Crystal, Space group, System, Functional, Remark, Result
Mn2AlCr3S8, R-3m, -, r2SCAN meta-GGA, -, minimum Mn–S interatomic distance 2.38 Å; minimum Al–S interatomic distance 2.41 Å; minimum Cr–S interatomic distance 2.42 Å
InSiP3, Pnma, holes, HSE06+SOC, -, maximum PF/τ at room temperature 5.0 ×10¹⁰ W/(m K² s); maximum PF/τ at 600 K 13 ×10¹⁰ W/(m K² s); maximum PF/τ at 900 K 22 ×10¹⁰ W/(m K² s)
V2P4S13, P-1, -, r2SCAN+rVV10, -, one-dimensional rms displacement of V atoms at 0 K 0.047 Å; one-dimensional rms displacement of P atoms at 0 K 0.050 Å; one-dimensional rms displacement of S atoms at 0 K 0.059 Å
monoclinic LiSrFeF₆, "P2₁/c, no. 14", at 300 kelvin, r2SCAN+U, -, wavenumber below which modes carry 50% of the heat in a polycrystal with 100 nm grains 49 1/cm; wavenumber below which modes carry 90% of the heat in a polycrystal with 100 nm grains 132 1/cm
cubic Y₂Pd₂O₇, "Fd3̄m, no. 227", at 300 kelvin, r2SCAN meta-GGA, -, wavenumber below which modes carry 50% of the heat in a polycrystal with 100 nm grains 93 1/cm; wavenumber below which modes carry 90% of the heat in a polycrystal with 100 nm grains 258 1/cm
rhombohedral sodium cyanate, "R3m, no. 160", -, r2SCAN meta-GGA, signs depend on the cell's orientation, frequency-doubling coefficient d33 1.79 pm/V; frequency-doubling coefficient d31 0.24 pm/V; frequency-doubling coefficient d22 -0.06 pm/V
AgCuZrTe3, C2/m, holes, HSE06+SOC, -, maximum PF/τ at room temperature 3.5 ×10¹⁰ W/(m K² s); maximum PF/τ at 600 K 12 ×10¹⁰ W/(m K² s); maximum PF/τ at 900 K 24 ×10¹⁰ W/(m K² s)
thiospinel magnesium thiochromite, -, at 600 kelvin, r2SCAN meta-GGA, -, median heat-carrier MFP 60 nm; median group velocity vg of the heat carriers 3.4 km s⁻¹; median τph (heat carriers) 15 ps
monoclinic Sr₂GeSe₃, "C2/c, no. 15", -, r2SCAN+rVV10, has imaginary modes, largest imaginary phonon frequency -65 1/cm; max. phonon frequency 221 1/cm; highest LO phonon frequency at Γ 221 1/cm
Ti2CN, P4/mmm, -, r2SCAN meta-GGA, -, superconducting gap parameter Δ 0.39 meV; spread in the pairing gap Δ 92 %; London magnetic penetration depth 40 nm; coherence length 240 nm; electronic heat capacity coefficient renormalised by electron-phonon coupling 4.4 mJ/(K² mol of formula units); electronic density of states N(EF) for both spin directions 0.31 per eV per atom
trigonal BiPdSbO₆, "P312, no. 149", electron carriers, HSE06+SOC, -, "S (300 K, doping 1e+18 cm⁻³) -399 μV/K; S (300 K, doping 1e+19 cm⁻³) -209 μV/K; S (300 K, doping 1e+20 cm⁻³) -67 μV/K"
orthorhombic BaLa₂Se₄, "Cmcm, no. 63", at 300 kelvin, r2SCAN+rVV10, -, "a-axis κph within one 100 nm crystallite 1.4 W/mK; grain-interior phonon thermal conductivity parallel to b at 100 nm grain size 1.0 W/mK; single-grain lattice thermal conductivity κl (c axis, 100 nm grain) 0.85 W/mK"